r2SCAN+rVV10 gives a wurtzite ZnO (112̄0) slab model (space group P63mc, 14 cation layers, no substrate) (zero adsorbate coverage) (remark: not checked against measurements) a mean cation Bader charge in cation layer 1 (counted from the surface, mean of both faces) of 1.22 e, a mean cation Bader charge in cation layer 2 (counted from the surface, mean of both faces) of 1.26 e, a mean cation Bader charge in cation layer 3 (counted from the surface, mean of both faces) of 1.26 e, a mean cation Bader charge in cation layer 4 (counted from the surface, mean of both faces) of 1.27 e, a mean cation Bader charge in cation layer 5 (counted from the surface, mean of both faces) of 1.27 e and a mean cation Bader charge in cation layer 6 (counted from the surface, mean of both faces) of 1.27 e. rev-vdW-DF2 gives Ni/Si-terminated NiSi(111) with one Ni atom 4.0 Å below the surface replaced by F (F relaxes to an off-site position, axes chosen so that b < a < c) a height of F above the clean surface's top atoms of -4.54 Å, a displacement of F from the lattice site of 1.00 Å, a distance from F to the nearest Si of 1.83 Å, a Bader charge of F of -0.98 e and a largest displacement of a host atom of 0.46 Å. ωB97X-D3(BJ) predicts that gaseous ZrCl3(OtBu)⁻ (doublet, anion of: (tert-butoxo)trichlorozirconium) has a shortest Zr-Cl distance (center to ligand) of 2.448 Å, a longest Zr-Cl distance (center to ligand) of 2.459 Å, a Zr-O distance of 1.952 Å, a smallest Cl-Zr-Cl angle of 96 degrees, a largest Cl-Zr-Cl angle of 138 degrees and a smallest Cl-Zr-O angle of 96 degrees. rev-vdW-DF2//r2SCAN+rVV10 gives the reaction Hf(NO3)4 → HfN4O12* (with its ring open) at a full inhibitor layer of acetylacetone (enol) (bound by Hacac → C5H7O2* + ½ H2; 2.5 per nm²), less one molecule per cell, on clean ruthenium (0001) surface (cell footprint 1.57 nm²) (remark: not checked against measurements; other bonds change too) a transition-state energy (relative to the separated reactants) of -4.20 eV and a reaction energy (from the separated reactants to the adsorbed products) of -5.44 eV. DD-r2SCAN gives the Li_Ga–Hᵢ complex in gallium mononitride (GaN) (total spin moment of 1 μB in the 0 charge state and 0 μB in the -1 charge state) (remark: such values missed their lab check) a vertical emission energy if radiative (electron capture at charge 0) of 2.10 eV and a vertical photoionization energy (hole release from charge 0) of 1.59 eV. r2SCAN+rVV10//rev-vdW-DF2 gives SiH₂I* → SiHI* + H* on the Si-terminated (101̄1) surface of hexagonal MoSi₂ (remark: not checked against measurements; the surface itself rearranges) a reaction energy (each species adsorbed separately) of -0.58 eV. r2SCAN+rVV10 gives polar orthorhombic (Pca21) ZrO₂ with Ti on 12.5% of the cation sites (film orientation (111), biaxial strain 0%, alloy model: one Zr₂₈Ti₄O₆₄ SQS, domain state: single, tensor axes: 1 = long axis, 3 = P direction from the fluorite reference) (remark: not checked against measurements) a piezoelectric constant e33 of -2.90 C/m², a piezoelectric constant e31 of -4.31 C/m², a piezoelectric constant e32 of -3.33 C/m², a piezoelectric constant e15 of -0.56 C/m² and a piezoelectric constant e24 of 0.65 C/m². HSE06 band edges on the r2SCAN+rVV10 line-up predicts that a shorted capacitor of tetragonal (P4mm) BaTiO3 (001) between SrO-ended SrRuO3(001) electrodes (25 cation planes thick, ending in TiO2, cubic perovskite SrRuO3 strained to fit the film, abrupt single-domain model) (remark: this method missed its lab check; a band edge is near the Fermi level in r2SCAN+rVV10, so carriers may spill into the film) has an electron barrier (interface that the polarization points away from) of 1.55 eV, an electron barrier (interface that the polarization points toward) of 0.65 eV, a hole barrier (interface that the polarization points away from) of 1.77 eV and a hole barrier (interface that the polarization points toward) of 2.67 eV. HSE06 ΔSCF on r2SCAN geometries gives a vacancy of N next to interstitial H in wurtzite AlN (P63mc) (charge -2, atom: N with 4 Al at 1.83 to 1.95 Å, 2.3 Å from the defect) (remark: such values missed their lab check) a core-level N 1s binding-energy shift (relative to the perfect crystal) of -1.57 eV. ωB97M-V//ωB97X-D3(BJ) predicts that the gas-phase dissociation Sn(O)Me⁻ → SnMe + O⁻ (remark: not checked against measurements) has a dissociation energy at 0 K of 4.37 eV. PBE0-D3(BJ)//ωB97X-D3(BJ) gives the gas-phase dissociative electron attachment e⁻ + TaCl4(NEtMe) → TaCl4 + NEtMe⁻ (remark: not checked against measurements) a thermochemical threshold energy at 0 K of 2.69 eV. TASK predicts that O vacancy near the amorphous HfO₂/amorphous InGaZn₄O₇ interface (a-HfO₂ side, 0.2 Å from interface 1, local coordination 2 Hf + 1 Zn) (remark: one site in one model; one charge is only metastable; the defect moves or rebonds away from this site; a lower structure may be missing; the same calculation in HSE06 missed its lab check) has a transition level above valence band of amorphous InGaZn4O7 (+2/0) of 4.06 eV. HSE06 ΔSCF on r2SCAN geometries predicts that the Si_Zr–Oᵢ complex in monoclinic zirconium oxide (charge -2, on the O site with 3 Zr at 2.05 to 2.16 Å, atom: Zr with 8 O at 2.05 to 2.36 Å, 1.9 Å from the defect) (remark: such values missed their lab check, which had only other elements) has a core-level Zr 3d binding-energy shift (relative to the perfect crystal) of -0.50 eV. dielectric-dependent range-separated hybrid r2SCAN gives interstitial W inside the layer in free-standing monolayer WSe2 (2H) under 2% biaxial tension a most stable charge with Fermi level in mid gap of 0.00 e, a highest stable charge of 1 e and a lowest stable charge of -1 e. rev-vdW-DF2 gives the (210) face of cobalt disilicide (CoSi₂) (Fm3̄m) (outer planes as cut: Si2/Co/Si2/Co at depths of 0.0/0.6/1.2/1.8 Å) (remark: not checked against measurements) a surface energy (at mid-range chemical potentials) of 1.95 J/m², a surface energy (Si-poor limit) of 1.99 J/m² and a surface energy (Si-rich limit) of 1.91 J/m². r2SCAN+rVV10 gives SiH₃Cl on the bare tungsten (110) surface (0.88 intact molecules per nm²) (remark: at best metastable, as a reacted form is lower in r2SCAN+rVV10) a net Bader charge on the adsorbate of -0.77 e and a work function change on adsorption of 0.01 eV. ωB97M-V//ωB97X-D3(BJ) gives the gas-phase dissociation In(allyl)Me2⁻ (rearranged) → InMe2⁻ + allyl (remark: not checked against measurements) a dissociation energy at 0 K of 1.32 eV. r2SCAN meta-GGA predicts that an In atom (bonded to 5 O and 1 H; to 5 O without the defect; 1.87 Å from the defect) at interstitial H (charge -1; as H on metal; nearest metals Zn at 1.7 Å, In at 1.9 Å, Zn at 2.6 Å, Zn at 2.8 Å and Zn at 3.2 Å) in amorphous In-Zn oxide (In:Zn = 1:3) (remark: not checked against measurements; a learned potential made the glass; usually not the lowest form at this charge; without the cell's charged background, about 0.2 eV higher per unit of positive charge; with the core hole its sign may differ) has an initial-state In 1s binding-energy shift (relative to its element's mean in the defect-free film) of 0.23 eV and an initial-state In 1s binding-energy shift (relative to the same atom without the defect) of 0.17 eV. r2SCAN meta-GGA predicts that N occupying the oxygen site in amorphous 5:1:3 In-Ga-Zn oxide (O site, originally CN = 3 with r(O–Zn) = 1.91, 1.99 Å and r(O–In) = 2.25 Å, EC − EF = 0, w.r.t. ½N₂ and ½O₂) (remark: a learned potential made the glass; not checked against measurements, and a related check on crystals missed; a single hole may be bound too weakly; one site in one model) has a formation energy (charge 0) of 4.54 eV. r2SCAN meta-GGA gives a vacancy on an N site in a stack of amorphous ZrO₂ with TiN(001) electrodes on both sides (depth in electrode 4.2 Å (from interface 1), coordination 6 Ti, sheet density 8.6×10¹³ cm⁻²) (remark: one site in one model; the oxide holds a little charge at the Fermi level; only its sign was checked against measurements) a shift of the electron barrier (positive if the effective work function rises) of -0.02 eV. HSE06 hybrid DFT gives polar o-Hf₀.₅Zr₀.₅O₂ with 12.5% of the cations replaced by Sm and 3.12% of the O sites left vacant as compensation (stress-free, Hf₁₄Zr₁₄Sm₄O₆₂ SQS supercell, one configuration) (remark: not checked against measurements; the polar phase is strongly distorted) a lattice constant a of 5.242 Å, a lattice constant b of 5.113 Å and a lattice constant c of 5.151 Å. HSE06 on r2SCAN geometries predicts that an O atom (bonded to 1 In and 3 Zn; 3.36 Å from the defect) at an O vacancy (charge 0; the missing O was bonded to 2 In, 1 Ga and 1 Zn; nearest metals Zn at 1.8 Å, Ga at 1.9 Å, In at 2.6 Å, In at 2.6 Å and Ga at 3.3 Å) in amorphous InGaZnO4 of low density (4.75 g/cm³) (remark: such values missed their lab check; a learned potential made the glass) has a quadrupole coupling C_Q of ¹⁷O of -2.26 MHz. HSE06 on r2SCAN geometries gives an In atom (bonded to 5 O; 3.19 Å from the defect) at an O vacancy holding one H (charge +1; as H on metal; the missing O was bonded to 1 In, 1 Ga and 1 Zn; nearest metals In at 1.8 Å, Zn at 2.5 Å, Ga at 2.6 Å, In at 3.2 Å and Zn at 3.4 Å) in a-InGaZnO (In:Ga:Zn = 1:1:4) (remark: such values missed their lab check, which had only other elements; a learned potential made the glass) a quadrupole coupling C_Q of ¹¹⁵In of -316 MHz. DFT-LDA gives La-substituted GaN in the layered hexagonal phase, kept flat, with La at 8.33% cation-site occupancy (pinned to the wurtzite polymorph's (0001) surface mesh, biaxial in-plane strain of +2%, cation disorder from a single Ga₄₄La₄N₄₈ SQS) (remark: the same calculation in HSE06 missed its lab check) a computed band gap (counting any defect levels) of 1.68 eV. transition-state theory on r2SCAN+rVV10 (no better than guessing on published processes) predicts that the initial uptake of (benzene)(1,3-cyclohexadiene)ruthenium with no inhibitor on native molybdenum oxide, modeled as amorphous MoO₃ with 4.1 OH groups per nm², compared with amorphous SiO₂ with 4.1 OH groups per nm² (at 10 Pa precursor) (remark: this method missed its lab check on sticking probabilities; first steps on ideal surfaces, not a film's selectivity; one patch of a glass that a learned potential made; the limits are for a further step that takes 1 s or no time; the slab has a lower form; this approach missed its lab check on selectivity; uptake on SiO2 may be too low; uptake on oxidised Mo is rough) has a lower limit of log10 of the uptake rate on oxidised Mo over that on SiO2 (150 °C) of 1.6, a lower limit of log10 of the uptake rate on oxidised Mo over that on SiO2 (250 °C) of -2.8, a lower limit of log10 of the uptake rate on oxidised Mo over that on SiO2 (350 °C) of -3.3, a upper limit of log10 of the uptake rate on oxidised Mo over that on SiO2 (150 °C) of 4.2, a upper limit of log10 of the uptake rate on oxidised Mo over that on SiO2 (250 °C) of 7.1 and a upper limit of log10 of the uptake rate on oxidised Mo over that on SiO2 (350 °C) of 5.2. HSE06 hybrid DFT gives Zn_Si in elemental silicon (Si) (total spin moment of 1 μB in the -1 charge state and 0 μB in the -2 charge state) (remark: this level is far from its measurements) a mass-weighted displacement ΔQ between the charge states (-1/-2) of 1.42 amu^½ Å and a largest displacement of an atom between the charge states (-1/-2) of 0.10 Å. DFT (PBEsol) gives Mg and Hf co-doped wurtzite GaN (8.33% and 8.33% of cation sites, respectively) (fully relaxed, single Ga₄₀Mg₄Hf₄N₄₈ SQS, single domain) (remark: not checked against measurements) a piezoelectric constant e33 of 1.23 C/m², a piezoelectric constant e31 of -0.49 C/m², a piezoelectric constant e15 of -0.29 C/m² and a piezoelectric constant e31,f of a clamped film of -0.90 C/m². PBEsol + defect scattering theory predicts that Pt on Si's site in TiSi2 (Cmcm) (the 4c Si site whose nearest neighbor is Si at 2.38 Å) (remark: not checked against measurements) has a residual resistivity in the dilute limit (averaged over directions) of 52.7 μΩ cm per at.%. rev-vdW-DF2//r2SCAN+rVV10 gives the reaction MoO2Br* + H2 → MoHOBr(OH)* on amorphous SiO2 with 4.1 OH per nm², carrying the product of O-H* + MoO2Br2 → O-MoO2Br* + HBr (1.45 nm² cell) (remark: not checked against measurements; a lower path may exist; one patch of a glass that a learned potential made; the slab has a lower form) an activation barrier (from the adsorbed state) of 1.52 eV and a transition-state energy (relative to the separated reactants) of 1.37 eV. r2SCAN + Boltzmann transport with a constant mean free path predicts that SeSn₃Zr₅ (P6₃/mcm) (cell and coordinates from the r²SCAN meta-GGA) (remark: this method missed its lab check; the mean Hall coefficient's sign depends on the scattering that is assumed; the bands' parts of the mean Hall coefficient nearly cancel, so unequal scattering could change even its sign; so anisotropic that a polycrystal's value can lie far from the mean) has an ordinary weak-field Hall coefficient at 295 K (negative if electron-like) (field along a) of 1.79 ×10⁻¹⁰ m³/C, an ordinary weak-field Hall coefficient at 295 K (negative if electron-like) (field along c) of -8.13 ×10⁻¹⁰ m³/C and an ordinary weak-field Hall coefficient at 295 K (negative if electron-like) (averaged over directions) of -1.52 ×10⁻¹⁰ m³/C. r2SCAN+rVV10//rev-vdW-DF2 predicts that CH₃CH* → CH₃C* + H* on Al/Ir-terminated IrAl(110) (remark: the same calculation in rev-vdW-DF2 missed its lab check) has an activation barrier from the adsorbed reactant of 0.59 eV. ωB97X-D3(BJ) gives gaseous MoI3⁺ (triplet, cation of: molybdenum triiodide) a harmonic wavenumber (mode 1 of 6 in ascending order) of 25 cm-1, a harmonic wavenumber (mode 2 of 6 in ascending order) of 27 cm-1, a harmonic wavenumber (mode 3 of 6 in ascending order) of 55 cm-1, a harmonic wavenumber (mode 4 of 6 in ascending order) of 216 cm-1, a harmonic wavenumber (mode 5 of 6 in ascending order) of 300 cm-1 and a harmonic wavenumber (mode 6 of 6 in ascending order) of 328 cm-1.